Computed values

C (carbon) (Fd-3m) (stretched along [100] with all other stress components relaxed to a constant 2 GPa hydrostatic tension, stress and strain in excess of their hydrostatic values) was studied in RPBE, where its true tensile stress (at 30% tensile strain) equals 185.3 GPa, its true tensile stress (at 32.5% tensile strain) equals 189.0 GPa, its true tensile stress (at 35% tensile strain) equals 191.0 GPa, its true tensile stress (at 37.5% tensile strain) equals 191.2 GPa, its true tensile stress (at 40% tensile strain) equals 188.6 GPa and its true tensile stress (at 42.5% tensile strain) equals 184.6 GPa.
an isolated neutral Rb–Cs atom pair (pair energy minus the sum of the isolated-atom energies, lowest state found) was studied in scalar-relativistic MP2 (remark: not checked against measurements), where its interaction energy (1.5 Å apart) equals 53.86 eV, its interaction energy (1.6 Å apart) equals 39.33 eV, its interaction energy (1.8 Å apart) equals 21.38 eV, its interaction energy (2 Å apart) equals 11.76 eV, its interaction energy (2.2 Å apart) equals 6.471 eV and its interaction energy (2.4 Å apart) equals 3.567 eV.
Ti replacing Al at the Σ3 (112) symmetric tilt boundary about [1-10] in Cu3Au-type Al3Sc (Al-site substitution, d = 0.6 Å from the GB plane, GB area per solute 1.64 nm²) was studied in r2SCAN meta-GGA (remark: not checked against measurements), where its segregation energy from a substitutional site in bulk Al3Sc (negative if bound) equals -0.25 eV.
(cyclopentadienyl)tris(dimethylamido)hafnium adsorbed on a full inhibitor layer of butanoic acid (bound by nPrCOOH → C4H7O2* + ½ H2; 6.3 per nm²), less one molecule per cell, on bare Ru(0001) (1.57 nm² cell, gas at 10 Pa) was studied in transition-state theory on optB88-vdW//r2SCAN+rVV10 (remark: not checked against measurements; with estimated vibrations), where its log10 of the equilibrium fractional coverage by the intact molecule, ignoring reactions (250 °C) equals -8.1.
Within transition-state theory on r2SCAN+rVV10, MoO2Cl2 adsorbed on a full inhibitor layer of butylphosphonic acid (bound by BuPO3H2 → PC4H10O3* + ½ H2; 5.9 per nm²), less one molecule per cell, on bare molybdenum(110) (A = 1.54 nm², P = 10 Pa) (remark: not checked against measurements; the adsorbed precursor has a lower state, perhaps behind a barrier; the adsorbed precursor is ionized, so this holds only at about one per cell; the reference layer relaxed to a lower form; with estimated vibrations) is found to have a log10 of the equilibrium fractional coverage by the intact molecule, ignoring reactions (400 °C) of -4.6.
Within scalar-relativistic MP2, an isolated neutral O–Mn atom pair (pair energy minus the sum of the isolated-atom energies, lowest state found) (remark: not checked against measurements) is found to have an interaction energy (0.125 Å apart) of 9826.6 eV, an interaction energy (0.15 Å apart) of 7142.2 eV, an interaction energy (0.2 Å apart) of 4077.1 eV, an interaction energy (0.25 Å apart) of 2518.1 eV, an interaction energy (0.3 Å apart) of 1664.4 eV and an interaction energy (0.35 Å apart) of 1160.7 eV.
Within detailed balance with unit sticking on r2SCAN+rVV10//rev-vdW-DF2, Al(CH3)I2 adsorbate on Al3Ti(110), Al-terminated (remark: the same calculation in rev-vdW-DF2 missed its lab check on binding energies; some starts fell apart, so it may be short-lived) is found to have a log10 of the desorption rate constant in s⁻¹ (200 °C) of -4.1, a log10 of the desorption rate constant in s⁻¹ (300 °C) of -0.4 and a log10 of the desorption rate constant in s⁻¹ (400 °C) of 2.1.
Within r2SCAN-D4//ωB97X-D3(BJ), the gas-phase dissociation Al(C5Me5)Me → Al(C5Me5) + CH3 (remark: not checked against measurements) is found to have a bond dissociation energy at 0 K of 1.17 eV.